Simulation summary

crystal & space group & case & theory & remark & result & experiment \\
\hline
RuTh$_{2}$Si$_{3}$ & Imm2 & - & the RPA on the volume (on r2SCAN's orbitals) & - & volume by the RPA 20.39 Å³ per atom & - \\
Sn$_{4}$ZrSe$_{6}$ & C2/m & spin-restricted & r2SCAN+rVV10 & - & volume 29.6 Å³ per atom & - \\
cesium hexachlorogermanate (Cs$_{2}$GeCl$_{6}$) & Fm-3m & - & r2SCAN+rVV10 & - & magnetic moment 0.00 μB per atom & - \\
V$_{4}$Si$_{2}$C & Pbam & - & DFT-r2SCAN & - & shear modulus 125 GPa; Young's modulus 312 GPa & - \\
melilite-type MnSr$_{2}$Si$_{2}$O$_{7}$ & - & - & DFT-r2SCAN & - & density 3.88 g/cm³; energy above competing phases -9 meV/atom; cohesive energy 6.06 eV/atom & - \\
Ti$_{3}$Te$_{4}$(10-11) surface & P6$_{3}$/m & - & DFT-r2SCAN & - & work function 4.52 eV & - \\
SiPN3 & P21 & - & derived from the RPA on the volume (on r2SCAN's orbitals) & - & density by the RPA 3.005 g/cm³ & - \\
beta-potassium tetrafluoroargentate(II) & - & - & r2SCAN+DMFT at 600 K & - & share of one kind of magnetic ion in the states at the poorer edge of the gap by DMFT 88 % & - \\
Ti$_{2}$AlO$_{5}$ & Cmcm & - & r2SCAN+U & - & shear modulus 83 GPa; Young's modulus 219 GPa & - \\
Bi$_{2}$SbTe$_{3}$ & P-3m1 & - & r2SCAN+rVV10 & - & magnetic moment 0.00 μB per atom & - \\
LiB$_{6}$C & Amm2 & - & r2SCAN+rVV10 & - & bulk modulus 204 GPa & - \\
bradleyite (Na$_{3}$MgCO$_{7}$P) & - & - & r2SCAN+U & - & density 2.77 g/cm³ & density = 2.734 g/cm³ (bradleyite) \\
chalcopyrite SnBeAs$_{2}$ & - & - & r2SCAN+rVV10 & - & shear modulus 47 GPa; Young's modulus 115 GPa & - \\
W$_{3}$CuY$_{4}$Sr$_{8}$O$_{24}$ & P-1 & - & DFT-HSE06 & - & volume 13.8 Å³ per atom & - \\
BaCaPt8B2 & P6/mmm & - & DFT-r2SCAN & - & magnetic moment 0.00 μB per atom & - \\
silver hexafluorotantalate (AgTaF$_{6}$) & R-3 & - & r2SCAN+rVV10 & - & formation energy -2.96 eV per atom & - \\
ilmenite sodium niobate & - & - & DFT-r2SCAN & - & magnetic moment 0.00 μB per atom & - \\
Zn$_{2}$SrN$_{2}$ & P-3m1 & - & r2SCANh & - & volume 13.3 Å³ per atom & - \\
monocalcium aluminate (CaAl$_{2}$O$_{4}$) & P2$_{1}$/m & - & derived from r2SCAN and from diffusion Monte Carlo on cohesion (with LDA's fixed nodes) & - & cohesive energy per volume by diffusion Monte Carlo 0.602 eV/Å³ & - \\
Pb$_{3}$K$_{4}$O$_{8}$ & R-3m & - & DFT-HSE06 & - & calculated least direct gap 1.93 eV & - \\
GaCu$_{4}$La & Cmmm & - & DFT-r2SCAN & the crystal is unstable & energy given off on taking up solid S 4.32 eV per S atom & - \\
ordered AgIn$_{0.5}$Ga$_{0.5}$TeSe & C2 & - & DFT-HSE06 & - & calculated band gap 1.12 eV & - \\
BaH$_{4}$Se$_{3}$ & Pmc2$_{1}$ & - & r2SCAN+rVV10 & - & density 3.87 g/cm³; energy above competing phases 8 meV/atom; cohesive energy 3.09 eV/atom & - \\
Al$_{2}$CaSe$_{2}$S$_{2}$ & Ama2 & - & DFT-r2SCAN & - & density 3.17 g/cm³; energy above competing phases 13 meV/atom; cohesive energy 4.40 eV/atom & - \\